DFT results

crystal	case	method	remark	result
Si(100)-(2×1) slab fully F-capped at the dimers, one F per dimer atom	etch step (*Si)SiF3 → *SiF + SiF2(g) (SiF2 leaving; once the site has reacted with 2 F2), A = 1.18 nm² per surface cell	ωB97M-V//r²SCAN+rVV10 with a CCSD(T) cluster correction	r2SCAN+rVV10 missed its lab check on barriers	activation energy 2.43 eV; E$_{TS}$ − E$_{products}$(ads) 0.26 eV; overall energy barrier, desorption included (largest energy rise from any state to any later state) 2.47 eV
Rh(CH$_3$C(O)CHC(CH$_2$)O)(CO)$_2$(ads) → Rh(CO)$_2$(ads) + CH$_3$C(O)CHC(CH$_2$)O(ads) on Rh(211)	-	harmonic transition-state theory on optB88-vdW//rev-vdW-DF2	the same calculation in rev-vdW-DF2 missed its lab check on barriers; an earlier saddle may be higher	base-10 logarithm of the forward reaction rate constant in s⁻¹ at 200 °C 6.0; base-10 logarithm of the forward reaction rate constant in s⁻¹ at 300 °C 7.0; base-10 logarithm of the forward reaction rate constant in s⁻¹ at 400 °C 7.7; lg(k$_{rev}$/s⁻¹) at 300 °C, site-normalised, unit coverages 5.8
gas-phase dissociation Ru(acac)(CO) → Ru(CO) + acac	acac: acetylacetonato	B2GP-PLYP-D3(BJ)//ωB97X-D3(BJ)	not checked against measurements	energy required to break the bond at T = 0 K 3.90 eV
O at the (11-24)[1-100] symmetric tilt grain boundary in hcp Ru	interstitial site, solute coverage 3.1 atoms/nm²	r²SCAN + Landauer transport	this method missed its lab check on pure metals' clean boundaries; may not be converged	segregation-induced change in GB specific resistance -0.141 fΩ m²; area-normalized resistance 0.602 fΩ m²; electron reflection coefficient R (mean) 51.4 %; Landauer conductance per unit area 0.8551 ×10¹⁵ S/m²